MACE-MPA-0 (machine-learned potential) gives tetragonal AlO6TaZr [No. 102] (remark: without LO-TO splitting) a highest zone-center phonon frequency of 797 cm-1.
SevenNet-0 (machine-learned potential) predicts that rhombohedral CN3Nb2Zr2 [No. 160] (remark: without LO-TO splitting) has a highest zone-center phonon frequency of 525 cm-1.
GGA-PBEsol gives orthorhombic ordered Mn2Ga0.5Al0.5 [No. 65] (remark: without LO-TO splitting) a highest zone-center phonon frequency of 372 cm-1.
PET-OMAD-S+D3(BJ) (machine-learned potential) gives orthorhombic BeSe3Te2Zn4 [No. 44] (remark: without LO-TO splitting) a highest zone-center phonon frequency of 500 cm-1.
GGA-PBEsol gives trigonal CCrGaTa [No. 164] (remark: without LO-TO splitting) a highest zone-center phonon frequency of 712 cm-1.
GGA-PBEsol predicts that Sc4Ir3 [R-3m] (remark: without LO-TO splitting) has a highest zone-center phonon frequency of 279 cm-1.
GGA-PBEsol gives cubic GaYb [No. 221] (remark: without LO-TO splitting) a highest zone-center phonon frequency of 136 cm-1.
GGA-PBEsol gives ZrInSn [Cmcm] (remark: without LO-TO splitting) a highest zone-center phonon frequency of 212 cm-1.
GGA-PBEsol predicts that CsAuClF2 [C2/m] (remark: without LO-TO splitting) has a highest zone-center phonon frequency of 582 cm-1.
PET-MAD-S 1.6 (machine-learned potential) gives monoclinic AgGa2La8 [No. 12] (remark: without LO-TO splitting) a highest zone-center phonon frequency of 137 cm-1.
GGA-PBEsol predicts that tetragonal Ag2BeSnTe4 [No. 121] (remark: without LO-TO splitting) has a highest zone-center phonon frequency of 463 cm-1.
GGA-PBEsol gives tetragonal In2MgRh3 [No. 123] (remark: without LO-TO splitting) a highest zone-center phonon frequency of 315 cm-1.